Computed values

Compound, Symmetry, System, Theory, Remark, Isotropic HFCC of gold-197 [MHz], Axial hyperfine constant b of the ¹⁹⁷Au nucleus (where A∥ = a + 2b) [MHz]
C, Fd-3m, "Au on C's site, charge +1, spin 1, about C3v symmetry, nucleus: Au with 7 C at 1.90 to 2.52 Å, part of the defect and with the most spin", PBEsol on HSE06 geometries, "transition-metal guests' couplings missed their lab check; the orbital term is left out, and may be large", -33.7, -20.2
diamond cubic Si, Fd-3m, "Au on Si's site next to interstitial Fe, charge -1, spin 2, about Cs symmetry, nucleus: Au with 4 Si at 2.32 to 2.44 Å and 1 Fe at 2.53 Å, part of the defect, 2.53 Å from the atom with the most spin", HSE06, transition-metal guests' couplings missed their lab check; the ground state is unsure, -1.92, 2.48
wurtzite GaN, P63mc, "interstitial Au, charge 0, spin 1/2, about C1 symmetry, nucleus: Au with 2 N at 1.99 to 2.04 Å and 5 Ga at 2.29 to 2.69 Å, part of the defect, 2.29 Å from the atom with the most spin", PBEsol on HSE06 geometries, transition-metal guests' couplings missed their lab check, 19.0, 0.70